First-principles data

DFT (PBEsol) predicts that LaYAuZn in F-43m has a density of states within about 0.2 eV of the Fermi energy of 0.866 states/eV per atom and a mean Fermi velocity ⟨vF⟩ of 3.951 10⁵ m/s.

DFT (r2SCAN) predicts that tetragonal Ca2Rh in I4/mcm has a density of states within about 0.2 eV of the Fermi energy of 0.551 states/eV per atom, a direction-averaged Drude plasma frequency of 4.408 eV, an unscreened plasma energy in the basal plane of 3.961 eV, an unscreened plasma frequency along c of 5.188 eV, a direction-averaged ρλ of 15.43 10⁻¹⁶ Ω m² and a ρ0λ within the basal plane of 17.66 10⁻¹⁶ Ω m².

HISS predicts that TiW3B4 in Pmm2 has a density of states within about 0.2 eV of the Fermi energy of 0.249 states/eV per atom.

rev-vdW-DF2 predicts that orthorhombic Mo2TiSi3 in Amm2 (under uniaxial strain of -0.75% in the [010] direction) has a density of states within about 0.2 eV of the Fermi energy of 0.162 states/eV per atom, a strain energy of 0.751 meV per atom and a longitudinal stress in uniaxial tension (+) or compression (−) of -2.280 GPa.

PBEsol+SOC predicts that tetragonal V2Co3 in I4/mmm (under 8 GPa) has a density of states within about 0.2 eV of the Fermi energy of 0.992 states/eV per atom, a largest single-site spin moment (m_max) of 1.109 Bohr magnetons and a magnitude of the largest atomic orbital magnetic moment of 0.047 Bohr magnetons.

hybrid DFT (HSE06) gives B2 PdCu in Pm-3m a density of states within about 0.2 eV of the Fermi energy of 0.215 states/eV per atom and a mean Fermi velocity ⟨vF⟩ of 9.083 10⁵ m/s.

DFT (PBEsol) predicts that In3AlN3Sb in Cm has a density of states within about 0.2 eV of the Fermi energy of 0.050 states/eV per atom, a GH of 40.07 GPa, an aggregate Young's modulus Y (VRH) of 106.4 GPa, a Poisson's ratio (Voigt–Reuss–Hill average) of 0.328, a speed of sound (longitudinal, polycrystalline) of 4.962 km s⁻¹ and an aggregate shear-wave velocity VS of 2.513 km s⁻¹.

N12-SX gives La2InAl in Fm-3m a density of states within about 0.2 eV of the Fermi energy of 0.283 states/eV per atom and a mean Fermi velocity ⟨vF⟩ of 5.542 10⁵ m/s.

AM05 gives NbNiPd in I4mm a density of states within about 0.2 eV of the Fermi energy of 0.677 states/eV per atom and a mean Fermi velocity ⟨vF⟩ of 3.170 10⁵ m/s.

DFT (LDA) gives tetragonal TaCuGe in P4/nmm a density of states within about 0.2 eV of the Fermi energy of 0.213 states/eV per atom.

mBEEF predicts that antiperovskite Sc3InN (-3% axial strain along [111] at fixed cross-section) has a density of states within about 0.2 eV of the Fermi energy of 0.474 states/eV per atom, a strain energy of 12.43 meV per atom and a longitudinal stress in uniaxial tension (+) or compression (−) of -6.932 GPa.

DFT (PBEsol) gives tetragonal ZrAgGa2 in P4/mmm a density of states within about 0.2 eV of the Fermi energy of 0.354 states/eV per atom, a GH of 57.58 GPa, an aggregate Young's modulus Y (VRH) of 148.5 GPa, a C11 of 175.8 GPa, a C12 of 88.23 GPa and a C13 of 88.42 GPa.

DFT (LDA) predicts that tetragonal TiAgAl2 in P4/mmm has a density of states within about 0.2 eV of the Fermi energy of 0.549 states/eV per atom and a mean Fermi velocity ⟨vF⟩ of 3.797 10⁵ m/s.

DFT (PBEsol) predicts that B2 IrAl in Pm-3m has a density of states within about 0.2 eV of the Fermi energy of 0.266 states/eV per atom and a mean Fermi velocity ⟨vF⟩ of 3.646 10⁵ m/s.

DFT (PBEsol) gives TiRhP in P-62m a density of states within about 0.2 eV of the Fermi energy of 0.550 states/eV per atom, a GH of 107.0 GPa, an aggregate Young's modulus Y (VRH) of 277.1 GPa, a C11 of 378.3 GPa, a C12 of 159.6 GPa and a C13 of 156.9 GPa.

LDA (VWN) gives tetragonal Si7C in P-4m2 (-2.4% (110) biaxial strain) a density of states within about 0.2 eV of the Fermi energy of 0.054 states/eV per atom.

DFT (PBEsol) gives HfZrMoRh in P4mm (at 3 GPa) a density of states within about 0.2 eV of the Fermi energy of 0.814 states/eV per atom and a mean Fermi velocity ⟨vF⟩ of 3.375 10⁵ m/s.

DFT (PBEsol) predicts that orthorhombic dititanium nitride (Ti2N) in Pmmn has a density of states within about 0.2 eV of the Fermi energy of 0.772 states/eV per atom, a GH of 71.29 GPa, an aggregate Young's modulus Y (VRH) of 188.8 GPa, a direction-averaged Drude plasma frequency of 3.655 eV, a direction-averaged ρλ of 11.07 10⁻¹⁶ Ω m² and a Poisson's ratio (Voigt–Reuss–Hill average) of 0.325.

optB86b-vdW predicts that tetragonal Ba3In2Zn in P4/mmm (remark: doubtful) has a density of states within about 0.2 eV of the Fermi energy of 0.874 states/eV per atom.

DFT (r2SCAN) predicts that trigonal Zr4Ga2CN in P-3m1 (remark: doubtful: the average over energy may be far from the value at the Fermi level itself, and can even change the other way) has a density of states within about 0.2 eV of the Fermi energy of 0.336 states/eV per atom.

AM05 gives trigonal BaScHg2Al2 in P-3m1 a density of states within about 0.2 eV of the Fermi energy of 0.534 states/eV per atom.

DFT (r2SCAN) predicts that TaW3Ru2 in Cmm2 has a density of states within about 0.2 eV of the Fermi energy of 0.912 states/eV per atom, a direction-averaged Drude plasma frequency of 5.324 eV and a direction-averaged ρλ of 8.759 10⁻¹⁶ Ω m².

LDA+U gives tetragonal Ba2MnO2Cl2 in I4/mmm (using the Sr2MnO2Cl2 cell parameters) a density of states within about 0.2 eV of the Fermi energy of 0.040 states/eV per atom, a spin polarization ratio near the Fermi energy of 51.62 % and a largest single-site spin moment (m_max) of 4.487 Bohr magnetons.

DFT (LDA) gives TiW2 in Cmme a density of states within about 0.2 eV of the Fermi energy of 1.110 states/eV per atom.